DFT results

When Ta2W4C3N3 (P3m1) is calculated with HSE06, the calculated band gap is 0.0 eV.